DFT results

H_i near the a-ZrO2/a-Al2O3 interface (1.7 Å from interface 1 in a-Al2O3, bonded to 1 O for q = +1 and to 1 Al for q = -1) was studied in r2SCAN (remark: one site in one model; shallow levels aren't counted), where its lowest-formation-energy charge state with the Fermi level at the valence band edge of amorphous ZrO2 equals 1 e and its stable defect charge for the Fermi level at the bottom of the conduction band of amorphous ZrO2 equals -1 e.
Within r2SCAN+rVV10//rev-vdW-DF2, the reaction AlBr2* → AlBr* + Br* on Mo(111) (remark: this method puts whole depositions too far uphill) is found to have an energy of reaction with all species adsorbed separately of -0.54 eV.
The reaction Si-O + H2O → Si-OH + H-O of one molecule with one Si-O bond in a-ZrSiO4 (minimum from a search over such bonds) was studied in r2SCAN on r2SCAN+rVV10 geometries (remark: the same calculation in r2SCAN+rVV10 missed its lab check on reaction energies; a learned potential made the glass; the search is unsure in glasses with a metal; the attacked bond doesn't fully break), where its reaction energy relative to the gas-phase molecule and the pristine glass (negative = exothermic) equals -0.69 eV.
Within CCSD(T)//ωB97X-D3(BJ), the gas-phase dissociative electron attachment e⁻ + IrCl(CO) → Ir(CO) + Cl⁻ (remark: not checked against measurements) is found to have a 0 K thermochemical limit for the reaction of -0.23 eV.
Within PBEsol ΔSCF on r2SCAN+rVV10 geometries, a C atom (bonded to 3 H and C) of intact adsorbed SiMe3(OEt) on hydroxylated monoclinic HfO2(-111), with 2.3 terminal OH and 2.3 bridging OH per nm² (coverage 0.76 per nm²) (remark: its lab check passed, but had no case like this) is found to have a binding energy Eb of the carbon 1s level with respect to the vacuum level of the surface without adsorbates (calibrated to one measured line) of 290.22 eV.
Within B2GP-PLYP-D3(BJ)//ωB97X-D3(BJ), the gas-phase dissociative electron attachment e⁻ + Zr(NEt2)4 → Zr(NEt2)3 + NEt2⁻ (remark: not checked against measurements) is found to have a 0 K thermochemical limit for the reaction of 3.25 eV.
Within r2SCAN, an α-In2Se3-type monolayer of Ga2Se3 (at +4% biaxial strain, in a form with sixfold metals and the middle anion moved along a lattice vector, on the polar form's lattice) (remark: not checked against measurements) is found to have a total energy referenced to the polar state of -67.85 meV per 5-atom cell.
The reaction Si-O + H2O → Si-OH + H-O of one molecule with one Si-O bond in amorphous Zn2SiO4 (at the bond with the lowest transition state found) was studied in r2SCAN+rVV10 (remark: barely checked against measurements; a learned potential made the glass; probably about 0.2 eV too low, to judge by coupled cluster on molecules; the search is unsure in glasses with a metal; the molecule may have easier ways to react; includes the molecule's move from another atom, where it may react more easily), where its transition-state energy above the molecule's lowest state beside the bond equals 0.78 eV.
the elementary step CH2CC* + * → CHCC* + H* on θ-CuAl2(001) with Al termination was studied in r2SCAN+rVV10//rev-vdW-DF2 (remark: not checked against measurements; the surface itself rearranges), where its energy of reaction with all species adsorbed separately equals 0.60 eV.
Within HSE06 on r2SCAN+rVV10 geometries, the 180° domain wall on the (31-40) plane in wurtzite BeO (IDB* with kinks 3.5 u.c. apart, migration step = shift of the existing kinks, +4% biaxial strain ⊥ c) (remark: not checked against measurements) is found to have a domain wall energy per unit area of 191 mJ/m² and a barrier to domain-wall propagation by one step, whole wall moving together of 119.8 mJ/m².
Within HSE06, Ni2AuSn4 (R-3m) (r2SCAN structure) is found to have a ρλ along the a axis at constant λ of 10.3 ×10⁻¹⁶ Ω m², a ρλ along the c axis at constant λ of 23.3 ×10⁻¹⁶ Ω m² and a ρλ (constant λ, from direction-averaged σ) of 12.6 ×10⁻¹⁶ Ω m².
polar orthorhombic (Pca21) Hf0.5Zr0.5O2 with Sc on 6.25% of the cation sites and compensating vacancies on 1.56% of the O sites (zero pressure, single Hf15Zr15Sc2O63 SQS realization, uniform (no nucleation or domain walls) switching via Pbcm with through-plane O displacement past the cations) was studied in r2SCAN+rVV10 (remark: not checked against measurements), where its switching barrier Eb equals 149.3 meV per formula unit, its ΔE between final and initial polarization states, E_final − E_initial, with dopants kept on their original sites equals 2.6 meV per formula unit and its half the switched polarization along c equals 66.8 μC/cm².